Calculated properties

Compound, Symmetry, Method, "Electrons per atom (filled shells, Ti 3d)", "Band centre from the Fermi level (filled shells, Ti 3d) [eV]", "Electrons per atom (filled shells, Ta 5d)", "Band centre from the Fermi level (filled shells, Ta 5d) [eV]", "Electrons per atom (filled shells, Mo 4d)", "Band centre from the Fermi level (filled shells, Mo 4d) [eV]"
tetragonal TiTaMoGa, P4mm, r2SCAN, 2.8, -1.80, 4.0, -2.34, 5.4, -2.16